DFT results

Formula & Symmetry & Case & Functional & Remark & Result & observed \\
\hline
Ti2Si3C5 & P3m1 & - & SevenNet-0 (machine-learned potential) & - & cell volume per atom 11.4 Å^3/atom & - \\
cubic yttrium monotelluride & F-43m & - & DFT (PBEsol) & doubtful: it includes the strain energy of another functional's geometry & total-energy difference E − E_P-6m2 500.0 meV atom⁻¹ & - \\
rhombohedral RuNiSi4 & R-3m & at 5 GPa & DFT (PBE) & - & cell volume per atom 13.9 Å^3/atom & - \\
cotunnite-type strontium hydride & - & - & DFT (r2SCAN) & - & Voigt–Reuss–Hill shear modulus 26.67 GPa; E_Hill 65.35 GPa; polycrystalline Poisson's ratio ν (Hill average) 0.225; speed of sound (longitudinal, polycrystalline) 4.745 km/s; polycrystalline transverse sound velocity 2.825 km/s & - \\
monoclinic Ta3NbCr2N6 & Pm & magnetic moments reversed on every other (001) plane & vdW-DF-C09 & - & calculated VBM–CBM gap 0.00 eV & - \\
trigonal HgZn2SeTe2 & P3m1 & -2.4% (0001) biaxial strain & DFT (PBEsol) & without LO-TO splitting & highest optical phonon frequency at Γ 218 1/cm & - \\
zinc-blende gallium nitride & - & - & GW (G0W0 from LDA) & - & calculated E_g^dir 3.060 eV & band gap 3.3 eV (zincblende, low temperature) \\
orthorhombic barium metaplumbate & Imma & uniaxial strain ∥ [100]: +1%, transverse dimensions constant & DFT (PBEsol) & without LO-TO splitting & highest optical phonon frequency at Γ 581 1/cm & - \\